Computed values

With r2SCAN+U, we obtain for Nd2NiPtO6 in P2_1/c a ΔE_f of -2.43 eV/atom. With r2SCAN+rVV10, we obtain for Bi4O5Se in C2/c a ΔE_f of -1.20 eV/atom. With r2SCAN+U, we obtain for CrTiO3 in C2 a ΔE_f of -2.74 eV/atom. Calculations on Tl2WO4 in P-3m1 with r²SCAN yield a ΔE_f of -1.75 eV/atom. As measured, Tl2WO4 (phase not stated) has a formation enthalpy of -1159 kJ/mol, or -1.716 eV/atom (298 K). Calculations on Tl2Mn3Se6 in C2/m with r²SCAN yield a ΔE_f of -0.67 eV/atom. Calculations on PdHfSe2 in P-3m1 with HSEsol yield a ΔE_f of -1.05 eV/atom. With r²SCAN, we obtain for BaBe(PO4)F in Cc a ΔE_f of -3.18 eV/atom. With r²SCAN, we obtain for Co3Ni2Be5 in P4/mmm (spin polarization neglected) a ΔE_f of -0.31 eV/atom. With r²SCAN, we obtain for FeO(OH) in Imm2 a ΔE_f of -1.32 eV/atom. Experimentally, FeO(OH) (goethite, Pnma) has a formation enthalpy of -558.1 kJ/mol (298 K). With r²SCAN, we obtain for YMgPt2 in P6_3/mmc a ΔE_f of -1.11 eV/atom. Calculations on BaAu2Ge2 in I4/mmm with GGA-PBE yield a ΔE_f of -0.51 eV/atom. With r2SCAN+rVV10, we obtain for Ta2ReSeS5 in Cm a ΔE_f of -1.04 eV/atom. Calculations on Pb3PdO4 in I4mm with HSE06+D3 yield a ΔE_f of -0.84 eV/atom. With r²SCAN, we obtain for CaTi3Bi4 in Fmmm a ΔE_f of -0.47 eV/atom. With r2SCANh, we obtain for MnCrO4 in P2/c a ΔE_f of -1.97 eV/atom. With r²SCAN, we obtain for Al3BP4O16 in I-4 a ΔE_f of -2.75 eV/atom.